Simulation summary

r2SCAN predicts that near-interface As vacancy in Al<sub>2</sub>O<sub>3</sub>/In<sub>0.5</sub>Ga<sub>0.5</sub>As(110) (5.0 Å deep in In<sub>0.5</sub>Ga<sub>0.5</sub>As, measured from interface 1 (upper (110) face of In<sub>0.5</sub>Ga<sub>0.5</sub>As against Al<sub>2</sub>O<sub>3</sub>), 2 Ga + 2 In neighbours) (remark: one site in one model; one charge is only metastable; includes a wider rearrangement of the stack; not converged with the cell's size; the same calculation in HSE06 missed its lab check) has a thermodynamic charge transition level ε(-1/-2) referenced to the In<sub>0.5</sub>Ga<sub>0.5</sub>As valence band maximum of 0.80 eV, a thermodynamic charge transition level ε(-1/-3) referenced to the In<sub>0.5</sub>Ga<sub>0.5</sub>As valence band maximum of 0.73 eV and a thermodynamic charge transition level ε(-2/-3) referenced to the In<sub>0.5</sub>Ga<sub>0.5</sub>As valence band maximum of 0.67 eV.